Calculated properties

CrMgSr2O6 (I4/m, tetragonal)
functional: TASK
remark: doubtful
conduction-band effective mass: 1.15 m_e

BiCd2SbO6 (R-3, rhombohedral)
functional: HISS
conduction-band effective mass: 0.70 m_e

Na2CsSbO4 (I-42m, tetragonal)
functional: PBEsol
conduction-band effective mass: 0.43 m_e

Sn5SiAs6 (Cm, monoclinic)
functional: r2SCAN+D3(BJ)
conduction-band effective mass: 0.12 m_e

InTlCs2Br4 (P2/m, monoclinic)
functional: r²SCAN
conduction-band effective mass: 0.48 m_e

HfCs2Cl4Br2 (C2/m, monoclinic)
functional: vdW-DF3-opt1
remark: doubtful
conduction-band effective mass: 1.86 m_e

VKOBr3Cl (P1, triclinic)
functional: rVV10
remark: doubtful
conduction-band effective mass: 2.56 m_e

SnIrZrLi (F-43m, cubic)
functional: AM05
conduction-band effective mass: 0.54 m_e

Ba3SrGe2Se8 (Pm)
functional: PBEsol
remark: doubtful
conduction-band effective mass: 0.36 m_e

CdSrBaTeO6 (Cm, monoclinic)
functional: PBEsol
conduction-band effective mass: 0.36 m_e

HfBaLi2O4 (I-42m, tetragonal)
functional: MGGAC
conduction-band effective mass: 0.61 m_e

Sr2AuP (R-3m)
functional: r²SCAN
conduction-band effective mass: 0.27 m_e

Al3ScInN5 (R3m, rhombohedral)
functional: MN15-L
conduction-band effective mass: 0.30 m_e

RhNaSSe (R3m, rhombohedral)
functional: PBEsol
conduction-band effective mass: 0.29 m_e

Hg2Cd3S4Te (Imm2, orthorhombic)
functional: r2SCAN+D4
conduction-band effective mass: 0.06 m_e

InB4P4Sb (I-4, tetragonal)
functional: MS0
conduction-band effective mass: 0.36 m_e